First-principles data

Calculations on InAl5As4Bi2 (P3m1) with r2SCAN yield a heat of formation of -0.31 eV per atom.

With r2SCAN, we obtain for AuRb₄Br₃ (Cmmm, No. 65) a low-frequency dielectric constant of 5.1.

Calculations on SnB2TiO6 (R-3) (+1.6% biaxial strain in the (11-20) plane, other dimensions held) with r2SCAN yield a strain energy E_s of 4.853 meV per atom and a mean in-plane stress σ_∥ (positive = tensile) of 4.199 GPa.

With r2SCAN, we obtain for ordered Si₀.₅Ge₀.₁₂₅Sn₀.₃₇₅ (Pmm2, No. 25) (external pressure of 0.5 GPa) a unit-cell parameter a of 4.160 Å, a b lattice parameter of 8.230 Å, a c-axis lattice parameter of 5.915 Å, a mass density of 4.437 g/cc, a nearest-neighbor distance averaged over all atoms of 2.483 Å and a shortest center-to-vertex distance in the Ge coordination polyhedron of 2.461 Å.

With r2SCAN+D3(BJ), we obtain for ordered Ge₀.₅Sn₀.₅S₁.₅Se₀.₅ (Pm, No. 6) (remark: doubtful) an electron effective mass m* of 0.52 m₀.

Calculations on InGeSbS (P3m1, No. 156) with PBEsol+D3(BJ) yield a harmonic mean of the directional hole effective masses of 0.224 m₀.

Calculations on In₂Hf₂N (R3̄m, No. 166) with PBEsol yield a heat of formation of -0.88 eV per atom.

Calculations on ordered ZnSn₀.₅Si₀.₅P₂ (I4̄, No. 82) with PBEsol+D3(BJ) yield a heat of formation of -0.21 eV per atom.

With r2SCAN, we obtain for InV₂ (I4/mmm, No. 139) a unit-cell parameter a of 3.185 Å, a c-axis lattice parameter of 9.389 Å, a mass density of 7.558 g/cc and a nearest-neighbor distance averaged over all atoms of 2.626 Å.

Calculations on NiCr₄AgTe₈ (F4̄3m, No. 216) with PET-OMat-S (machine-learned potential) yield a lowest zone-center optical phonon frequency (negative if imaginary) of 64.70 cm-1.

With HSE06, we obtain for CaNaRb₂F₆ (Fm3̄m, No. 225) (external pressure of 9 GPa) (remark: doubtful: a missing or small moment may come from starting with too little spin, or none) a DOS near E_F (about ±0.2 eV) of 1.244 states/eV per atom.

With SevenNet-l3i5 (machine-learned potential), we obtain for CoCaPH (R3̄m, No. 166) a K_0 of 78 GPa.

Calculations on ordered Mg₀.₂₅Cd₀.₅Zn₀.₂₅O (Pm, No. 6) with rMS-RPBEl yield an electron effective mass m* of 0.17 m₀.

Calculations on cinnabar-type HgTe (under +2.4% shear between [112̄0] and [0001]) with PBEsol yield a strain energy E_s of 0.990 meV per atom and a tangential stress of 0.443 GPa.

With HISS, we obtain for InGaSSe (P63mc) a computed minimum direct band gap of 2.012 eV.

With optB88-vdW, we obtain for NbAg₂LiSe₃S (Cm, No. 8) a heat of formation of -0.65 eV per atom.

Calculations on AlAg (Cmme, No. 67) with PBEsol (remark: doubtful) yield a DOS near E_F (about ±0.2 eV) of 0.262 states/eV per atom.

Calculations on Ca2InIO6 (R3) with HSE06 yield a lowest zone-center optical phonon frequency (negative if imaginary) of 87.99 cm-1.

Calculations on ordered Zn₀.₂₅Cd₀.₇₅Te (I4̄2m, No. 121) with PET-OMAD-S (machine-learned potential) yield a V/N of 32.6 A^3/atom.

With PET-OMat-S (machine-learned potential), we obtain for monoclinic RbCN (Cc) a V/N of 27.3 A^3/atom.

Calculations on Zr5CN4 (P-6m2) with r2SCAN yield a mass density of 6.920 g/cc, a nearest-neighbor distance averaged over all atoms of 2.316 Å, a unit-cell parameter a of 3.161 Å, a c-axis lattice parameter of 14.54 Å and an average nearest-neighbor distance at the 6-coordinate Zr site of 2.333 Å.

Calculations on NbW (P2₁/m, No. 11) (with the lattice vectors of TaNb) with HSE06 yield a computed band gap of 0.00 eV.

Calculations on TaHfLuO₆ (P4₂nm, No. 102) with r2SCAN (remark: without LO-TO splitting) yield a maximum zone-center phonon frequency (no LO-TO splitting) of 828 cm-1.

Calculations on AlK₂H₅ (P4/mmm, No. 123) with SCAN yield a computed minimum direct band gap of 3.068 eV.